When AgF2H in R-3m, #166 is calculated with PBE, the density is 4.071 g/cm³, the mean distance to the nearest neighbour is 1.492 Å, the lattice constant a is 3.840 Å, the lattice constant c is 14.08 Å and the mean distance from the Ag site to its 6 nearest neighbours is 2.519 Å.